DFT results

SeO3 (space group Cmcm), at 4 GPa
functional: LDA
remark: doubtful: it relaxed to a cell whose proportions differ from the given one's by over 8%
directional harmonic mean hole mass ⟨1/mh*⟩⁻¹: 1.623 m0

In2AlGaSe6 (space group P1), +2.25% uniaxial strain along [001], other dimensions held
functional: PBEsol
directional harmonic mean hole mass ⟨1/mh*⟩⁻¹: 0.334 m0
total energy per atom referenced to zero strain: 2.509 meV per atom
applied uniaxial stress (σ > 0 for tension): 1.385 GPa

CdN4H8Cl2 (space group #12)
functional: PBEsol+D3
remark: doubtful
directional harmonic mean hole mass ⟨1/mh*⟩⁻¹: 2.005 m0

Li2AuTaSe2S2 (space group #42), lattice parameters set to Li2AgTaSe2S2 values
functional: r²SCAN
directional harmonic mean hole mass ⟨1/mh*⟩⁻¹: 0.973 m0

PdSiSe3 (space group C2/m), +2% uniaxial strain along [100]
functional: GLLB-SC
directional harmonic mean hole mass ⟨1/mh*⟩⁻¹: 1.191 m0

C32H34N2O2S2 (space group #2), at 1.5 GPa
functional: r2SCAN+rVV10
remark: doubtful
directional harmonic mean hole mass ⟨1/mh*⟩⁻¹: 6.965 m0

carbon dioxide (CO2) (space group #136), at 2 GPa
functional: LAK
remark: doubtful
directional harmonic mean hole mass ⟨1/mh*⟩⁻¹: 2.519 m0

RbLiPtF6 (space group #163)
functional: HSE06
remark: doubtful
directional harmonic mean hole mass ⟨1/mh*⟩⁻¹: 7.077 m0